First-principles data

An O atom (bonded to 1 In and 2 Ga; 2.87 Å from the defect) at an O vacancy holding one H (charge -1; as H on metal; the missing O was bonded to 2 Ga and 1 Zn; nearest metals Zn at 1.5 Å, Ga at 1.7 Å, Ga at 2.1 Å, In at 3.3 Å and In at 3.8 Å) in amorphous InGaZnO4 with a low mass density of 5.24 g cm⁻³ was studied in DFT (r2SCAN) (remark: such values missed their lab check; a learned potential made the glass; metals trap two of the electrons, and in HSE06 such forms are almost never as stable as charge +1), where its quadrupole coupling C_Q of ¹⁷O equals 3.32 MHz and its field-gradient asymmetry η equals 0.24.